DFT results

CuBeAlSi2S7 (No. 144) | r2SCAN | ρ 2.45 g/cm^3 | energy relative to competing phases 87 meV atom⁻¹ | E_coh 4.26 eV/atom
BiAl0.25Ga0.75O3/KTa0.75Nb0.25O3 interface grown on SrTiO3(001) | a dielectric-dependent hybrid with spin–orbit coupling (remark: this method failed a lab check: barrier for electrons) | electron barrier from the first layer into the second layer -0.362 eV